Crystal & Space group & System & Theory & Remark & Formation enthalpy [eV/atom] \\
\hline
Hg$_{2}$SnGeAs$_{2}$P$_{2}$ & P$\bar{4}$, no. 81 & periodic 2/2 multilayer & MACE-MPA-0 (machine-learned potential) & - & 0.0 \\
MoW3 & Immm & - & r²SCAN & - & 0.0 \\
YPtGe$_{2}$ & Cmcm, no. 63 & - & PET-OMAD-S (machine-learned potential) & - & -0.9 \\
calcium stannate & Cmcm, no. 63 & - & r²SCAN & - & -2.5 \\
CoFe3PdNi & Pm & - & r²SCAN & doubtful: it includes the strain energy of another functional's geometry & 0.0 \\
K$_{2}$AlInSb$_{2}$ & P2$_{1}$/m, no. 11 & periodic 4/4 multilayer & HSE06 & - & -0.4 \\
V6PdPt & Pm-3 & 1 + 1 superlattice & revTPSS & doubtful: it includes the strain energy of another functional's geometry & -0.3 \\
La$_{2}$AgAuIn$_{6}$ & P4mm, no. 99 & periodic 2/2 multilayer & LDA & doubtful: it includes the strain energy of another functional's geometry & -0.5 \\
Cd$_{2}$ScN & R$\bar{3}$m, no. 166 & - & PET-MAD-S 1.6 (machine-learned potential) & - & 0.3 \\
LiAu2 & Fd-3m & - & rSCAN & doubtful: it includes the strain energy of another functional's geometry & -0.3 \\
Ga4AsPSb2 & R-3m & 2 + 2 superlattice & r²SCAN & doubtful: it includes the strain energy of another functional's geometry & 0.0 \\
RuWCo$_{2}$ & Pmm2, no. 25 & periodic 1/1 multilayer & LDA & doubtful: it includes the strain energy of another functional's geometry & -0.1 \\
A15 V3Pt & Pm-3n & - & HSE06 & - & -0.5 \\
IrCd$_{2}$Sn$_{2}$ & Aea2, no. 41 & periodic 1/1 multilayer & PET-OMat-S (machine-learned potential) & - & 0.0 \\
MoSi & Pnma & - & AM05 & doubtful: it includes the strain energy of another functional's geometry & -0.3 \\
SrMg$_{2}$Ge$_{2}$ & I4/mmm, no. 139 & - & vdW-DF-cx & doubtful: it includes the strain energy of another functional's geometry & -0.5 \\
Mn$_{4}$Fe$_{2}$AlGa & Pmmm, no. 47 & periodic 2/2 multilayer & HSE06 & doubtful: it includes the strain energy of another functional's geometry & 0.3 \\
Cu2AuGaSe2S2 & Fmm2 & 1 + 1 superlattice & PBEsol & - & -0.3 \\
TiSnSe4 & C2/m & - & rev-vdW-DF2 & - & -0.7 \\
Y$_{2}$Co$_{3}$Ru$_{3}$Ni$_{4}$ & P6/mmm, no. 191 & periodic 1/1 multilayer & MS-B86bl & doubtful: it includes the strain energy of another functional's geometry & -0.1 \\
NiPtO$_{4}$ & P$\bar{3}$m1, no. 164 & periodic 4/4 multilayer & r2SCAN+rVV10 & - & -0.7 \\
A15 Ta$_{3}$Sb & - & - & MACE-MPA-0 (machine-learned potential) & - & -0.1 \\
ZnSbP & R3m, no. 160 & - & PBEsol & - & 0.1 \\
SrCuP & P-6m2 & - & r²SCAN & - & -0.9 \\